{"formula": "Y3AgCd2", "sg": "P-3m1, trigonal", "xc": "MACE-MPA-0 (machine-learned potential)", "lowest q = 0 optical phonon frequency ν_opt (minus sign if imaginary) [cm-1]": 47.20}
{"formula": "La2ScNi9", "sg": "R-3m, rhombohedral", "xc": "SevenNet-0 (machine-learned potential)", "lowest q = 0 optical phonon frequency ν_opt (minus sign if imaginary) [cm-1]": 70.09}
{"formula": "TiPt2Al", "sg": "P4/mmm, tetragonal", "xc": "DFT-PBEsol", "lowest q = 0 optical phonon frequency ν_opt (minus sign if imaginary) [cm-1]": 79.20}
{"formula": "Be3PbS4", "sg": "P-43m, cubic", "xc": "DFT-r2SCAN", "lowest q = 0 optical phonon frequency ν_opt (minus sign if imaginary) [cm-1]": 95.21}
{"formula": "La2SiBr2", "sg": "R-3m, rhombohedral", "xc": "optB88-vdW", "lowest q = 0 optical phonon frequency ν_opt (minus sign if imaginary) [cm-1]": 66.24}
{"formula": "Hf2WCo3AlGe2", "sg": "Pm, monoclinic", "xc": "PET-OMat-S (machine-learned potential)", "lowest q = 0 optical phonon frequency ν_opt (minus sign if imaginary) [cm-1]": 59.36}
{"formula": "Pu2Fe", "sg": "P-62m", "xc": "PET-OMat-S (machine-learned potential)", "lowest q = 0 optical phonon frequency ν_opt (minus sign if imaginary) [cm-1]": 11.52}
{"formula": "Zn2SnTe3", "sg": "P-3m1, trigonal", "xc": "DFT-PBEsol", "lowest q = 0 optical phonon frequency ν_opt (minus sign if imaginary) [cm-1]": 45.41}
{"formula": "Tl4O5Te", "sg": "I4/m", "xc": "SevenNet-l3i5 (machine-learned potential)", "lowest q = 0 optical phonon frequency ν_opt (minus sign if imaginary) [cm-1]": 31.09}
{"formula": "Pt2Tl3", "sg": "P-3m1", "xc": "DFT-PBEsol", "lowest q = 0 optical phonon frequency ν_opt (minus sign if imaginary) [cm-1]": 57.83}
{"formula": "Al4GaN5", "sg": "I-4m2, tetragonal", "xc": "PET-OMAD-S+D3(BJ) (machine-learned potential)", "lowest q = 0 optical phonon frequency ν_opt (minus sign if imaginary) [cm-1]": 156.2}
{"formula": "CO2", "sg": "Pbcn", "case": "at 8 GPa", "xc": "vdW-DF3-opt2", "lowest q = 0 optical phonon frequency ν_opt (minus sign if imaginary) [cm-1]": -40.34}